θ-TaN(0001), with a full layer of NH in the places of the next N / PBEsol ΔSCF on r2SCAN+rVV10 geometries (remark: its lab check passed, but had no case like this; an idealized termination; its calibration, in a metal, may not carry over) / Ta 4f7/2 XPS peak position in the bulk (interior line, binding energy from the Fermi level, calibrated to one measured peak): 23.30 eV